Compound & Symmetry & Case & Theory & Remark & Result \\
\hline
Ca$_2$ZnN$_2$ (calcium zinc nitride) & I4/mmm & paired Ca-on-Zn and Zn-on-Ca antisites, charge: 0 & DFT (r2SCAN) & ends as another defect, in which an exchanged atom lies far from the site that it was given & formation energy of a close antisite pair 3.70 eV \\
β-GeSe2 & P21/c & Dy on Ge's site, site 4e at 0.17 0.15 0.28, in the growth that favours it most & r2SCAN+rVV10 with HSE06 band edges & - & formation energy E$_f$ of the defect with charge +1 for a Fermi level at the top of the valence band 1.23 eV; formation energy E$_f$ of the defect with charge 0 for a Fermi level at the top of the valence band 2.34 eV; formation energy E$_f$ of the defect with charge -1 for a Fermi level at the top of the valence band 3.03 eV \\
Bi$_3$InSn$_2$Se$_8$ (bismuth indium tin selenide) & C2/m & zirconium substituting for indium & DD-RSH-CAM & - & (+/0) charge transition level above the VBM 0.60 eV; (+/0) charge transition level below the CBM 0.00 eV \\
AgMgNiF6 & C2/c & (010) surface, ending in Mg over 2 F and NiF2 & r2SCAN+U & - & local magnetic moment of the topmost Ni atoms 1.72 μB; local magnetic moment of the topmost Ag atoms 0.54 μB \\
HfTi$_5$C$_5$ (hafnium titanium carbide) & C2/m & (001) surface plane, top layer Ti, then TiC & DFT (r2SCAN) & - & vacuum work function 2.70 eV \\
hexagonal La2O3 & P-3m1 & Si on La's site next to Sr on La's site & hybrid DFT (HSE06) & the host may rearrange around Si_La–Sr_La(+2); the host may rearrange around Sr_La(+1) & association energy (positive if bound) for $\mathrm{Si_{La}}$[+] + $\mathrm{Sr_{La}}$[+] ⇌ ($\mathrm{Si_{La}}$-$\mathrm{Sr_{La}}$)[2+] 0.84 eV \\
La$_2$Bi$_4$O$_9$ (lanthanum bismuth oxide) & C2 & (201) surface plane, top layer O, then Bi and O & DFT (r2SCAN) & - & isotropic surface stress f (tensile positive) 1.5 N/m \\
rutile SnO$_2$ & - & $\mathrm{Ni_{i}}$ diffusion, q = +2, unpaired electrons: 2 & CCSD(T) embedded in RPA+ & By the program's test, r2SCAN's top is a crossing of two electronic states, and not a smooth saddle; this method missed its lab check & migration energy along the [0 0 1] direction 0.83 eV \\